We ran r2SCAN meta-GGA on an O atom (bonded to 2 In and 1 Ga; 2.67 Å from the defect) at interstitial H (charge -1; as H on metal; nearest metals In at 1.8 Å, In at 1.9 Å, Ga at 2.8 Å, Ga at 3.0 Å and Ga at 3.7 Å) in amorphous ternary oxide containing indium and gallium in a mole ratio of 3 to 1 (remark: such values missed their lab check; a learned potential made the glass; usually not the lowest form at this charge) and found that its C_Q (e²qQ/h) of ¹⁷O is 5.26 MHz and its EFG asymmetry parameter η is 0.83. We ran rev-vdW-DF2 on r2SCAN+rVV10 geometries on single potassium atom on free-standing graphene with a triple vacancy (remark: the same calculation in r2SCAN+rVV10 missed its lab check) and found that its binding strength at the deepest site, measured from the isolated atom (positive if bound) is 2.51 eV, its penetration transition-state energy vs. free atom is 1.83 eV, its energy of the most strongly bound site measured from the adatom state on the pristine sheet is -1.26 eV and its energy change from an adatom on the pristine sheet to the transition state for crossing the sheet is 3.07 eV. We ran CCSD(T)//ωB97X-D3(BJ) on the gas-phase dissociative electron attachment e⁻ + AlCl2(OMe) → AlCl2 + OCH3⁻ (remark: not checked against measurements) and found that its minimum energy thermochemically required for the reaction at 0 K is 3.39 eV. We ran HSE06 (relaxed in HSE06) + transition-state theory with r2SCAN prefactors on O-vacancy defect in an a-In-Zn-O film composition of In:Zn = 2:1 (atomic) (168-atom model no. 4) (remark: a learned potential made the glass; not checked against measurements) and found that its activation energy of the defect diffusion coefficient, charge +2, 100–400 °C is 1.16 eV and its log10 of the frequency factor D0 for diffusion in cm²/s, charge +2, 100–400 °C is -0.9. We ran unimolecular rate theory on ωB97M(2)//PBE0-D3(BJ) on gaseous CH3CH2I (10 Pa in N2 diluent (100 Pa)) (remark: the same calculation in ωB97M-V missed its lab check on main-group rates) and found that its common logarithm of the upper bound to the total one-step unimolecular thermal decomposition rate in s⁻¹ at 100 °C is -16.8, its common logarithm of the upper bound to the total one-step unimolecular thermal decomposition rate in s⁻¹ at 200 °C is -10.2, its common logarithm of the upper bound to the total one-step unimolecular thermal decomposition rate in s⁻¹ at 300 °C is -6.0, its common logarithm of the upper bound to the total one-step unimolecular thermal decomposition rate in s⁻¹ at 400 °C is -3.1 and its temperature for an upper-limit total one-step unimolecular decomposition rate of 0.01 s⁻¹ is 450 °C. When the V_Sn defect in rutile SnO2 (charge -1, spin 1/2, about C1 symmetry, nucleus: Sn with 6 O at 1.92 to 2.25 Å, 3.0 Å from the atom with the most spin) is calculated with r2SCAN on HSE06 geometries (remark: the state is in doubt; the isotropic part lacks core polarization), the isotropic ¹¹⁹Sn hyperfine coupling constant A_iso is 81.2 MHz and the anisotropic ¹¹⁹Sn hyperfine coupling constant b (A∥ = a + 2b) is 2.63 MHz. We ran scalar-relativistic r2SCAN on an isolated pair of neutral Fe and Ag atoms (lowest electronic state found) and found that its HOMO level at 2.2 Å separation is -3.51 eV. When the recoil ejection of GeH2 from the surface of (100)-oriented Si0.5Ge0.5 (2×1 reconstruction, starting termination of one H per dimer atom, subsequent HF uptake of 0.8 nm⁻²) (kick along the outward normal to the group GeH2 as a whole, which has 1 Ge-Si and 1 Ge-Ge bonds to the surface and whose Ge lies 1.38 Å below the highest atom, 1.22 nm² cell at 0 K) is calculated with r2SCAN molecular dynamics (remark: not checked against measurements), the threshold energy for recoil ejection is 5.25 eV and the threshold recoil energy divided by the unrelaxed removal energy is 1.21. We ran r2SCAN ΔSCF on r2SCAN+rVV10 geometries on an Al atom (bonded to 3 Cl, and to 2 Si and 2 Ti of the surface) of intact adsorbed AlCl3 on clean C54-TiSi2(001) (adsorbed at an areal density of 0.64/nm²) (remark: its lab check passed, but had no case like this; the thin slab distorts; the surface is metastable, as it has a lower form; its calibration, in a metal, may not carry over; at best metastable, as a reacted form is lower; a bond of the surface opens) and found that its Al 2p3/2 XPS peak position on a Fermi-referenced binding-energy scale calibrated with one measured line is 74.37 eV. When the P_Si defect in sinoite (Si2N2O) (charge 0, spin 1/2, about C1 symmetry, nucleus: Si with 1 O at 1.63 Å and 3 N at 1.71 to 1.72 Å, 2.98 Å from the atom with the most spin) is calculated with HSE06 hybrid DFT (remark: this charge is never the stable one; the isotropic part lacks core polarization), the ²⁹Si HFC Axx (principal value of smallest magnitude) is 2.94 MHz, the middle principal silicon-29 HFC value by magnitude is 7.20 MHz and the largest-magnitude principal value of the ²⁹Si hyperfine tensor is 7.98 MHz. We ran RPBE//r2SCAN+rVV10 on the reaction O-TaCl4* + H2O → O-TaCl3(OH)* + HCl (co-reactant's ligand exchange; following O-H* + TaCl5 → O-TaCl4* + HCl; the grafted Ta is bonded to one O and one OH of the surface) on amorphous InGaZnO4 surface with an OH density of 6.9 nm⁻² (1.16 nm² supercell) (remark: r2SCAN+rVV10 missed its lab check on barriers; a higher saddle may lie on the way; one patch of a glass that a learned potential made) and found that its transition-state energy relative to the separated reactants is 0.47 eV and its Ea,rev (from an intermediate) is 0.39 eV. When the gas-phase reaction CH3C(O)NCH2 → CH2NCO + CH3 is calculated with a collision-limit estimate on PBE0-D3(BJ) with Lindemann falloff (remark: not checked against measurements), the log₁₀ kub (s⁻¹), upper bound at T = 300 °C and p(N2) = 100 Pa is -6.4. We ran r2SCAN-D4//PBE0-D3(BJ) on the gas-phase reaction Al(iPr-fmd)3 → Al(iPr-fmd)2 + iPr-fmd (iPr-fmd: N,N'-diisopropylformamidinato) (remark: not checked against measurements) and found that its enthalpy of bond dissociation at 298 K is 440.8 kJ mol⁻¹. We ran harmonic transition-state theory on RPBE//rev-vdW-DF2 on the reaction cyclo[C(CCH3)CHCH(O)CHCH]* + O* → cyclo[C(CCH2)CHCH(O)CHCH]* + OH* on Ru(10-11) and found that its log10 of the forward reaction rate per site in s⁻¹ at unit coverages and 200 °C is -2.6, its log10 of the forward reaction rate per site in s⁻¹ at unit coverages and 300 °C is 0.1, its log10 of the forward reaction rate per site in s⁻¹ at unit coverages and 400 °C is 1.9 and its 300 °C reverse rate constant per site at unit coverages, log10(k/s⁻¹) is 4.2. When dissociative electron ionisation of an isolated WHF5 molecule giving neutral WF5, H⁺ and 2 outgoing electrons is calculated with ωB97M-V//ωB97X-D3(BJ) (remark: not checked against measurements), the minimum energy thermochemically required for the reaction at 0 K is 15.36 eV. When the reaction O-Zr(C5H5)(NMe2)2* + O3 → O-Zr(NMe2)2(C5H5O3)* (oxidant's insertion; following O-H* + ZrCp(NMe2)3 → O-Zr(C5H5)(NMe2)2* + HNMe2; the grafted Zr is bonded to two O of the surface) on hydroxylated monoclinic ZrO2(-111), with 4.5 bridging OH per nm² (1.33 nm² cell) is calculated with r2SCAN+rVV10, the ZPE contribution to the saddle-point energy relative to the separated reactants is 0.04 eV and the ZPE contribution to the overall reaction energy, from the separated reactants to the product is 0.12 eV. We ran harmonic transition-state theory on optB88-vdW//rev-vdW-DF2 on the reaction Rh(CH2CHCHCH2)(Cp)* + O* → Rh(cyclo[CCHCHCHCH])(CH2CHCHCH2)* + OH* on Rh(111) (remark: the same calculation in rev-vdW-DF2 missed its lab check on barriers) and found that its log10 of the forward reaction rate per site in s⁻¹ at unit coverages and 200 °C is 0.6, its log10 of the forward reaction rate per site in s⁻¹ at unit coverages and 300 °C is 2.8, its log10 of the forward reaction rate per site in s⁻¹ at unit coverages and 400 °C is 4.3 and its 300 °C reverse rate constant per site at unit coverages, log10(k/s⁻¹) is -1.6. When the reaction Si-O + H2 → Si-H + H-O of one molecule with one Si-O bond in organosilicate glass (SiCOH) with one methyl group to three Si (modelled as Si30C10O55H30) (at one 1.63 Å bond picked for a low transition state, with the attacked Si bonded to 4 O, and the leaving O to 2 Si at an angle of 126° to the bond, with the molecule beside it, before it reacts) is calculated with r2SCAN+rVV10 (remark: the glass is a bond-switching model), the net charge on the attacked Si by Bader partitioning is 3.26 e, the Bader charge of the leaving oxygen is -1.63 e, the Bader charge on the attacking H atom of the molecule is 0.00 e and the partial charge (Bader) on the transferred H is 0.00 e. When the formation of [In(C4H13N3)(H2O)3]³⁺ from [In(H2O)6]³⁺ and C4H13N3 in aqueous solution with release of 3 H2O (ligand, in any protonation state: diethylenetriamine) is calculated with r2SCAN-D4/SMD//B3LYP-D4 with no outer waters (remark: the same calculation in ωB97M-V/SMD missed its lab check; the method's mean absolute error on like measurements is 8.8 log units), the log10 of the association constant at 25 °C is 25.5. We ran RPBE//r2SCAN+rVV10 on the etch step *GaCl2 + HF(g) → *GaCl2-F + H (on 1 N) (HF splitting its H-F bond) on GaN(0001), with three Cl for every four top Ga atoms (1.05 nm² supercell) (remark: not checked against measurements; other bonds change too; the polar slab has an unscreened field; the product isn't quite the equation's) and found that its reaction energy from the separated reactants to the product is 1.18 eV. We ran r2SCAN ΔSCF on an O atom (bonded to 2 Si at 1.66 to 1.67 Å and 1 Ru at 2.44 Å; 2.5 Å into the amorphous SiO2 from the electrode's outer plane) in a stack of amorphous SiO2 capacitor with Ru(0001) electrodes and 1.1 excess O atoms per nm² (remark: atoms' shifts narrowly missed their lab check; one small model of the interface; the oxide's binding energies are probably too high) and found that its Fermi-level-referenced O 1s binding energy (calibrated with one measured line) is 532.17 eV. When gaseous GaH2(NMe3) (name: dihydrido(trimethylamine)gallium) is calculated with binary-encounter-Bethe (BEB) theory on Hartree-Fock orbitals with an ωB97M-V threshold (remark: not checked against measurements), the electron-impact ionisation rate coefficient for Maxwellian electrons at kT = 2 eV is 1.3e-15 m³/s, the electron-impact ionisation rate coefficient for Maxwellian electrons at kT = 3 eV is 5.7e-15 m³/s, the electron-impact ionisation rate coefficient for Maxwellian electrons at kT = 5 eV is 2.5e-14 m³/s and the electron-impact ionisation rate coefficient for Maxwellian electrons at kT = 10 eV is 1.1e-13 m³/s. We ran PBEsol ΔSCF on r2SCAN+rVV10 geometries on a Si atom (in SiH; bonded to H, and to 2 Ru of the surface) of reacted SiH2I2 (split into SiH (on Ru), H (on Ru), I (on Ru) and I (on Al and Ru)) on clean RuAl(110) surface (adsorbed at an areal density of 1.00/nm²) (remark: its lab check passed, but had no case like this; other products may be lower) and found that its Si 2p3/2 XPS peak position on a Fermi-referenced binding-energy scale calibrated with one measured line is 99.45 eV. When an O vacancy near the interface of amorphous Al2O3 on bixbyite In2O3(001) (0.1 Å into the amorphous Al2O3 from interface 1, total charge +1, reaction: H in the O vacancy → the vacancy + H on a nearby anion) is calculated with r2SCAN meta-GGA (remark: one path at one site in one model; only H's modes are counted; not checked against measurements), the ΔE_ZPE‡ (forward, H) is -0.064 eV, the forward-barrier shift from zero-point motion with deuterium is -0.046 eV, the ZPE(transition state) − ZPE(final state) for hydrogen is -0.197 eV, the ΔE_ZPE,rev (D) is -0.139 eV, the change in reaction energy due to zero-point energy, for hydrogen is 0.133 eV and the ZPE correction to ΔE_rxn with D in place of H is 0.094 eV. We ran HSE06-D3(BJ)//r2SCAN+rVV10 on the reaction O-H* + MoO2Cl2 → O-MoOCl2(OH)* on 4H-SiC(0001) with each outermost Si atom capped by a single OH (surface cell area 0.98 nm²) (remark: r2SCAN+rVV10 missed its lab check on barriers; a higher saddle may lie on the way; a lower path may exist; an unconfirmed saddle; on the hexagonally stacked one of this polytype's two terraces) and found that its surface reaction barrier starting from the adsorbed state is 1.66 eV and its transition-state energy relative to the separated reactants is 1.15 eV. We ran r2SCAN-D4/SMD//B3LYP-D4 on the aqueous cleavage of the Si-Si bond of SiH(GeH3)(SiH3)-SiH3 (a cluster model of SiGe) by F⁻ (3 further explicit waters, etchant at 1 mol/L, associative path) (remark: this method missed its lab check; the change with temperature is unreliable) and found that its log10(k_Eyring/s⁻¹) per bond at 80 °C with 1 mol/L etchant is -5.2. When dissociative ionization of gas-phase SnOI by electron impact to give SnI⁺ + O + 2e⁻ is calculated with CCSD(T)//ωB97X-D3(BJ) (remark: not checked against measurements), the minimum energy thermochemically required for the reaction at 0 K is 10.30 eV. When 6-atom W cluster on the Ir(111) surface (unreacted adsorbed state) is calculated with DFT (PBEsol) (remark: the same calculation in r2SCAN+rVV10 missed its lab check; a larger cell may hold a lower, longer shape), the energy of the heaped or upright form less the flat-lying form is 0.82 eV. We ran DD-RSH-CAM on Ba on Mg's site in MgO [Fm-3m] and found that its photoluminescence linewidth at 300 K for recombination of a conduction-band electron with the defect in charge state +1 is 0.75 eV. We ran HSE06-D3(BJ)//r2SCAN+rVV10 with a CCSD(T) cluster correction on the etch step (*O)2SiF2 + HF(g) → (*O)SiF3 + *OH (HF breaking the Si-O back bond) on fluorine-terminated (0001) surface of α-quartz SiO2 (9.7 F atoms per nm²) (cell area 1.44 nm²) (remark: not checked against measurements) and found that its E_ads of the reactant (negative if bound) is -0.24 eV and its reaction energy from separated reactants to product is 0.03 eV. When Fe3Al2Si4 [Cmcm, orthorhombic] (DFT-r2SCAN optimised structure, a0 < c0 < b0) is calculated with DFT (PBEsol), the mean Fermi velocity vF is 5.22 ×10⁵ m/s. When aqueous-phase C2O4²⁻ (singlet; ligand, in any protonation state: oxalate) is calculated with B3LYP-D4/C-PCM with no outer waters, the zero-point vibrational energy is 61.3 kJ mol⁻¹.